First-principles data

Compound; Space group; System; Theory; Remark; Result
Mg6Ga3Si2Ge; C2; -0.8% biaxial strain in the (001) plane; HSE; -; "density of states within about 0.4 eV of the Fermi level 0.167 states/eV per atom; energy relative to the unstrained cell 1.114 meV/atom; mean in-plane stress, positive in tension -1.179 GPa"
V2CAsP; P2/m; -; BEEF-vdW; -; density of states within about 0.4 eV of the Fermi level 0.488 states/eV per atom
triclinic PdPt₂TeS₄Se; P1, no. 1; -; r2SCAN+D3(BJ); -; "density of states within about 0.4 eV of the Fermi level 0.260 states/eV per atom; highest zone-centre vibration of the computed cell 331.8 cm⁻¹; energy of mixing from Pt3TeS4Se and Pd3TeS4Se in the R3 structure 4.157 meV/atom"
rhombohedral ZrAl₃; R3̄m, no. 166; -; HSE; -; density of states within about 0.4 eV of the Fermi level 0.335 states/eV per atom
orthorhombic PdPt₅Ge₃; Amm2, no. 38; -; HISS; -; density of states within about 0.4 eV of the Fermi level 0.157 states/eV per atom
monoclinic Ba₂CaMgN₈; C2, no. 5; -; r²SCAN; -; "density of states within about 0.4 eV of the Fermi level 0.499 states/eV per atom; highest zone-centre vibration of the computed cell 1607 cm⁻¹"
Ga4Bi3Sb; P-43m; -; MS2; -; density of states within about 0.4 eV of the Fermi level 0.093 states/eV per atom
tetragonal CrMoNi₈; P4/m, no. 83; -; r²SCAN; -; "density of states within about 0.4 eV of the Fermi level 1.156 states/eV per atom; highest zone-centre vibration of the computed cell 280.4 cm⁻¹; energy of mixing from CrNi4 and MoNi4 in the I4/m structure 5.136 meV/atom"
rhombohedral Ba₈NiPt₃; R3̄m, no. 166; -; GGA-PBEsol; -; "density of states within about 0.4 eV of the Fermi level 0.618 states/eV per atom; shear modulus (Hill average) 7.07 GPa; Young's modulus (Hill average) 18.31 GPa; elastic constant C11 35.43 GPa; elastic constant C12 13.05 GPa; elastic constant C13 8.69 GPa"
cubic MgTi₂O₄; -; +3% isotropic strain within the (110) plane; LDA+U; -; density of states within about 0.4 eV of the Fermi level 0.571 states/eV per atom
hexagonal ordered VSe₁.₅Te₀.₅; P6̄m2, no. 187; -; rVV10; -; "density of states within about 0.4 eV of the Fermi level 0.536 states/eV per atom; spin polarisation near the Fermi level -24.70 %; shear modulus (Hill average) 17.00 GPa; Young's modulus (Hill average) 44.51 GPa; elastic constant C11 97.75 GPa; elastic constant C12 45.11 GPa"
orthorhombic Fe₆Sn₃SiGe₂; Immm, no. 71; -; r²SCAN; -; "density of states within about 0.4 eV of the Fermi level 0.596 states/eV per atom; shear modulus (Hill average) 27.43 GPa; Young's modulus (Hill average) 78.35 GPa; highest zone-centre vibration of the computed cell 276.4 cm⁻¹; energy of mixing from Fe2SnGe and Fe2SnSi in the Fm-3m structure 4.267 meV/atom; Poisson's ratio (Hill average) 0.428"
monoclinic Mn₆SSe₂Te₃; Pm, no. 6; at the lattice parameters of Mg₆SSe₂Te₃; AM05; -; "density of states within about 0.4 eV of the Fermi level 0.544 states/eV per atom; spin polarisation near the Fermi level -76.37 %; largest spin moment on one atom 4.384 μB"
BaSrCa2Au4Ag4; C2/m; -; r²SCAN; -; "density of states within about 0.4 eV of the Fermi level 0.335 states/eV per atom; highest zone-centre vibration of the computed cell 180.9 cm⁻¹; energy of mixing from BaCaAu2Ag2 and SrCaAu2Ag2 in the P-3m1 structure 2.860 meV/atom"
hexagonal TaN; P6₃/mmc, no. 194; -; BEEF-vdW; -; density of states within about 0.4 eV of the Fermi level 0.181 states/eV per atom
Ta2NbS6; Cm; -; r2SCAN+D3(BJ); -; "density of states within about 0.4 eV of the Fermi level 0.642 states/eV per atom; highest zone-centre vibration of the computed cell 403.9 cm⁻¹; energy of mixing from TaS2 and NbS2 in the R3m structure -1.112 meV/atom"
ZrTi5Sn2; I4/mmm; -; r²SCAN; -; "density of states within about 0.4 eV of the Fermi level 1.301 states/eV per atom; highest zone-centre vibration of the computed cell 260.1 cm⁻¹"
orthorhombic Hf₃VSi₂; Cmmm, no. 65; -; WC; doubtful: the average over energy may be far from the value at the Fermi level itself, and can even change the other way; density of states within about 0.4 eV of the Fermi level 0.702 states/eV per atom
rhombohedral Ti₃NbC₂; R3̄m, no. 166; -; HSEsol+SOC; -; density of states within about 0.4 eV of the Fermi level 0.512 states/eV per atom
tetragonal Ba₂CaRuO₆; I4/m, no. 87; -; r²SCAN; "not the ground state; doubtful"; "density of states within about 0.4 eV of the Fermi level 0.338 states/eV per atom; spin polarisation near the Fermi level 97.25 %; largest spin moment on one atom 1.202 μB"
orthorhombic TaNbMn; Ima2, no. 46; -; r²SCAN; -; "density of states within about 0.4 eV of the Fermi level 1.059 states/eV per atom; highest zone-centre vibration of the computed cell 305.7 cm⁻¹; energy of mixing from Nb2Mn and Ta2Mn in the I4/mcm structure 69.98 meV/atom"
orthorhombic ordered Ge₀.₅Si₄.₅C; Pmm2, no. 25; uniaxially strained by +1.6% along [100]; r²SCAN; -; "density of states within about 0.4 eV of the Fermi level 0.040 states/eV per atom; energy relative to the unstrained cell 2.417 meV/atom; uniaxial stress, positive in tension 2.973 GPa"
orthorhombic La₄Au₂Zn₃Ag₃; Fmm2, no. 42; -; rMS-RPBEl; -; density of states within about 0.4 eV of the Fermi level 0.733 states/eV per atom
monoclinic BaCa₃Zn₄Ge₄; C2/m, no. 12; uniaxially strained by -2.4% along [001]; r2SCAN+SOC; -; "density of states within about 0.4 eV of the Fermi level 0.202 states/eV per atom; energy relative to the unstrained cell 5.690 meV/atom; uniaxial stress, positive in tension -3.253 GPa"